Compound  Symmetry  Case  Functional  Remark  Electron effective mass m* [m_e]  measured
Zn4S3Se  P3m1  ε_[0001] = +2%, uniaxial  PBE  -  0.16  -
SiGe3O8  C2  (010) in-plane biaxial strain of -0.8%  GLLB-SC  -  0.58  -
ScAlSi2O7  C2  biaxially strained by +1.5% in the (100) plane, cell otherwise fixed  PBE  -  1.65  -
LiAgTa2O6 (lithium silver tantalum oxide)  R3  -  r2SCAN  -  0.90  -
SnPtS4 (tin platinum sulfide)  P-3m1  -  optB88-vdW  -  0.42  -
rh-In2O3  -  under uniaxial strain of +3% in the [0001] direction, other dimensions fixed  PBE  -  0.14  unstrained In2O3 (Ia-3): electron mass 0.3 m_e (density-of-states)
NiTa2O6 (nickel tantalum oxide)  P-1  (001) in-plane biaxial strain of +1%  PBEsol  doubtful: the result may have an error that comes from the set-up or the analysis  3.18  -
Mg2SiO4  Fd-3m  ε_[110] = -1.6%, uniaxial  PBEsol  -  0.39  -
GeSb2S4  R3m  -  LDA  doubtful: the gap is so narrow that the bands may be inverted  0.17  -
AlPS2Te2  C2  -  PBE+D3  -  0.61  -
Pb2ZrTiO6 (lead zirconium titanium oxide)  Pmm2  -  RPBE  doubtful  1.06  -
PbS (lead sulfide)  Fm-3m  in the BaS lattice  PBE  -  0.20  unstrained PbS (halite, Fm-3m): electron mass 0.16 m_e (density-of-states)
NaAgNb2O6 (sodium silver niobium oxide)  R3  -  SCAN  doubtful: the result may have an error that comes from the set-up or the analysis  1.27  -
WSe2 (tungsten selenide)  -  nanosheet  WC  -  0.33  -
V2MoO8 (vanadium molybdenum oxide)  -  nanosheet, uniaxial strain εxx = -0.5%, x ∥ shortest lattice vector  PBE  -  0.96  -
HfTi3O8 (hafnium titanium oxide)  Cmmm  -  PBE  doubtful  1.04  -